DFT results

When a single Bi atom adsorbed on Ir(111) is calculated with r²SCAN+rVV10, the nearest-neighbor Ir distance at the lowest-energy site is 2.70 Å, the height above the topmost atom of the clean surface at the most stable adsorption site is 2.22 Å, the Bader charge at the lowest-energy site is 0.60 e, the absolute value of the Hirshfeld-projected spin moment on the adatom, most stable site is 0.00 μ_B and the hcp-hollow energy minus fcc-hollow energy is 0.023 eV.